Simulation summary

formula	symmetry	case	method	remark	result
zinc-blende GaP	F-43m	Pd on Ga's site	HSE06	less sure for a partly filled d or f shell; a charge may not be stable	(2−/3−) level relative to the valence band maximum 2.11 eV; (2−/3−) level's depth below the conduction band minimum 0.15 eV
SiH₃Cl adsorbate on the Si termination of NbSi₂(101̄2) with an existing CH₃O adlayer (7.8 CH₃O nm⁻²)	-	simulation cell of 1.53 nm² in the surface plane	optB88-vdW//rev-vdW-DF2	the same calculation in rev-vdW-DF2 missed its lab check on clean surfaces; the surface itself rearranges; an adsorbed state may be short-lived; it may split as it lands; it binds differently on the clean surface	adsorption energy penalty vs. the clean surface (positive = weaker binding) 0.51 eV